Computed values

According to r2SCAN+rVV10 on r2SCAN geometries, cleavage through a sheet of B on N sites in the (100) plane of TiN (space group Fm-3m) (2.79 B per nm² or 1 per 4 primitive cells of the plane, neutral cell, cut between atomic planes 2.12 Å apart, with Ti and N outermost on both sides) (remark: not checked against measurements) has a change in rigid work of separation per B atom relative to the pure crystal of 0.13 eV, a maximum traction under rigid separation (estimated at the r2SCAN peak-traction opening) of 33.3 GPa and a relative change in cohesive strength vs. the pure crystal (estimated at the r2SCAN peak-stress separation) of -2.0 %.